Simulation summary

Crystal  Symmetry  System  Functional  Result
SrZnO2 (strontium zinc oxide)  Pnma, No. 62  gap: HSE06, wavelength: 589, thickness: 500  an independent-particle absorption spectrum (r2SCAN, shifted to HSE06's gap)  theoretical height of the onset of absorption above the band gap 0.05 eV; refractive index at 589 nm 1.94; birefringence at 589 nm 0.043
ZnInGaO4 (indium gallium zinc oxide)  P21/m, No. 11  -  r2SCAN+rVV10  shear modulus 59 GPa; Young's modulus 160 GPa
La1 Sc3 Te6  P21/c, No. 14  -  HSE06  theoretical band gap 0.82 eV
Ba2 Cu1 Pd1  R3m, No. 160  -  r2SCAN  density 4.95 g/cm³; energy above competing phases 8 meV/atom; cohesive energy 3.35 eV/atom; states at Fermi level 0.92 per eV per atom
YPt2Sn  P63/mmc  (10-12) surface  r2SCAN+rVV10  surface energy 1.56 J/m²
Co3 Se12 Ta4  P-1, No. 2  -  r2SCAN+rVV10  formation energy -0.74 eV per atom
G-phase Mg6Ni16Si7  -  -  r2SCAN  spin polarisation of the current, negative for the minority spin 0.00 %; lowest plasma frequency of any direction 2.37 eV; highest plasma frequency of any direction 2.37 eV; resistivity times mean free path 20.9 10⁻¹⁶ Ω m²; resistivity times mean free path, along the best axis 20.9 10⁻¹⁶ Ω m²; resistivity times mean free path, along the worst axis 20.9 10⁻¹⁶ Ω m²
O6 Te1 Tm2  P42/mnm, No. 136  -  HSE06  formation energy -2.62 eV per atom